Calculated properties

Calculations on YBiAl2O6 (Pmn21) with r²SCAN yield a formation energy per atom of -2.93 eV per atom.
Calculations on Mg2PtO4 (Imma) with r²SCAN yield a formation energy per atom of -2.02 eV per atom.
With r²SCAN, we obtain for Mg14Rh6IrCu21 (P-1) a formation energy per atom of -0.21 eV per atom.
Calculations on In3O4F (P-3) with optB86b-vdW yield a formation energy per atom of -1.84 eV per atom.
Calculations on Si2C2O (R-3m) with r²SCAN yield a formation energy per atom of -0.86 eV per atom.
With r²SCAN, we obtain for gold diantimonide (AuSb2) (Pa-3) a formation energy per atom of -0.06 eV per atom. Experimentally, it has a formation enthalpy of -19.5 kJ/mol (298 K).
Calculations on Zn2AuInS4 (R-3m) with r²SCAN yield a formation energy per atom of -0.76 eV per atom.
Calculations on EuCu11SiO4(PO4)3 (Cm) with r²SCAN yield a formation energy per atom of -1.45 eV per atom.
With HSE, we obtain for Cu16Cd7PdSi8Te8S24 (Cm) a formation energy per atom of -0.52 eV per atom.
Calculations on NaCa3Hf4N8 (R-3m) with r²SCAN yield a formation energy per atom of -1.62 eV per atom.
With r²SCAN, we obtain for RhSn11Ge4O31F (Fmm2) a formation energy per atom of -1.78 eV per atom.
Calculations on MgCdTe2 (I-42d) with HSEsol yield a formation energy per atom of -0.78 eV per atom.